{"formula": "SrCaCu2O4", "sg": "P4/mmm", "case": "-3% biaxial strain in the (110) plane", "xc": "AM05", "volume [Å³/atom]": 11.8}